First-principles data

At the r2SCAN+rVV10 level, Cd replacing In (Cd_In) in Ni3Sn-type Ni3In (1 in every 6 substituted) shows a D(E) averaged from about 0.4 eV below to about 0.4 eV above E_F of 0.833 states/eV per atom, an electron spin polarization in an energy window around E_F of -46.91 % and a maximum spin magnetic moment on a single atom of 0.355 Bohr magnetons.
At the PBEsol+DMFT level, Li replacing Au (Li_Au) (11-fold site) in CoAu2In2 in P3m1, trigonal (1 in every 12 substituted) shows a maximum long-time d-shell magnetic moment in the paramagnetic phase of 1.136 Bohr magnetons and a maximum equal-time d-shell moment of 1.664 Bohr magnetons.
According to rev-vdW-DF2, the neutral S vacancy (V_S) (site 1 of 4) in ZrTaSn2S8 in P2/m, monoclinic (24-atom host supercell) has a D(E) averaged from about 0.4 eV below to about 0.4 eV above E_F of 0.259 states/eV per atom.
At the r2SCAN+D3(BJ) level, the (11-20) surface of ScInAl in P-6m2 (11.6 Å film) shows a surface energy σ of 1.17 J/m².
At the OFR2 level, LaPdAl11 in P-1, triclinic shows a D(E) averaged from about 0.4 eV below to about 0.4 eV above E_F of 0.429 states/eV per atom.
According to HSE, a neutral native B interstitial (B_i) in VB3 in R-3m, rhombohedral (32-atom host supercell) has a D(E) averaged from about 0.4 eV below to about 0.4 eV above E_F of 0.167 states/eV per atom.
According to optB88-vdW, the neutral Si vacancy (V_Si) in TiSiC2 in P-4m2, tetragonal (32-atom host supercell) (remark: doubtful: the moment doesn't fit the electron count, so bands are partly filled on this k-mesh) has a calculated largest gap near E_F of 0.607 eV and a calculated E_LUMO − E_HOMO of 0.000 eV.
According to optB88-vdW, CuPS in Pnma has a D(E) averaged from about 0.4 eV below to about 0.4 eV above E_F of 0.091 states/eV per atom.
At the HISS level, a (110) film of Ti6C5 (about 9 Å thick, with Nb for the outermost Ti) shows a magnetization M of 0.11 μB per atom.
At the BEEF-vdW level, P replacing N (P_N) in LaIr2B2N in I4/mmm, tetragonal (1 in every 5 substituted) shows a D(E) averaged from about 0.4 eV below to about 0.4 eV above E_F of 0.165 states/eV per atom.
At the PET-OMat-S (machine-learned potential) level, ordered Ba0.5Ca0.5ZnSn in Imm2, orthorhombic shows an E_form of -0.47 eV per atom.
According to r²SCAN, NbCuTe2 in P2_1/m, monoclinic has a shortest interatomic distance of 2.511 Å.
According to r²SCAN, a neutral Cr-on-Zn antisite in CrCo2Zn2 in I4/mmm (25-atom cell) (remark: doubtful: the cells may be in different spin or electronic states, so their differences needn't come from the stated change) has a D(E) averaged from about 0.4 eV below to about 0.4 eV above E_F of 0.680 states/eV per atom and a total spin moment per cell of 6.2 Bohr magnetons.
According to r²SCAN, Y5PdIn4(101) in P4/mmm, tetragonal (thickness t = 10.3 Å) has a calculated band gap of 0.00 eV.
According to HSE, Ti6TaIn5(010) in Cmmm, orthorhombic (thickness t = 19.7 Å) (remark: doubtful: it includes the strain energy of another functional's geometry) has a surface energy σ of 1.39 J/m².
According to r2SCAN+D3(BJ)-ATM, a neutral Zr vacancy (site 3 of 3) in HfZr5N6 in P-6m2 (48-atom cell) has a D(E) averaged from about 0.4 eV below to about 0.4 eV above E_F of 0.249 states/eV per atom.
At the r²SCAN level, a (100)-oriented film of MgHfBi (~11 Å thick ({110} of the parent tetragonal lattice), outermost Mg replaced by Al) shows an E_vac − E_F of 4.16 eV.
According to DFT-LDA, Ga6N5Sb in Pm, monoclinic has a D(E) averaged from about 0.4 eV below to about 0.4 eV above E_F of 0.121 states/eV per atom.
According to DFT-LDA, SrCuMnTe3(001) in P2_1/m, monoclinic (thickness t = 9.0 Å) has a calculated band gap of 0.00 eV.
According to rVV10, a 2D slab of ZrPtSSe3 in Cm, monoclinic (thickness of 2 layers) (remark: doubtful) has an E_vac − E_VBM of 5.34 eV.
According to r²SCAN, Ag replacing Cu (Ag_Cu) (site 2 of 2) in BaCu3O4 in Cmmm, orthorhombic (1 in every 12 substituted) has a unit-cell parameter a of 5.558 Å, a b lattice parameter of 11.05 Å, a cell length c of 3.944 Å, a doped-site bond distance d_avg, averaged over the 4 nearest neighbours of 2.087 Å and a change in cell volume per atom of 1.313 %.
At the evGW0@r2SCAN level, RbRuCl6 in R-3m, rhombohedral shows a calculated largest gap near E_F of 3.109 eV and a calculated E_LUMO − E_HOMO of 3.109 eV.
According to HSE12, Ca2Mg3Y in P4/mmm, tetragonal has a D(E) averaged from about 0.4 eV below to about 0.4 eV above E_F of 0.678 states/eV per atom.
Experiment gives Rb2GeF6 (P63mc) a = 5.94, c = 9.63 Å (hexagonal, Rb2MnF6 type). According to HSE, Rb2GeF6 in P6_3mc, hexagonal has a unit-cell parameter a of 6.026 Å and a cell length c of 9.824 Å.